Calculated properties

Si(100)(2×1) with 0.5 ML OH and 0.5 ML H paired on each dimer, with OH confined to one side of the row, surface O atom (bonded to Si, and to Ga of the adsorbate; level with the adsorbate-free surface's top heavy atom) beside the adsorbed product of the step O-H* + GaMe3 → O-GaMe2* + CH4, adsorbed at a surface density of 0.85 × 10¹⁴ per cm²
functional: r2SCAN+rVV10
remark: the surface is metastable, as it has a lower form; the product may have lower forms
d(O–Si): 1.61 Å
O–Ga bond length to the adsorbate: 1.86 Å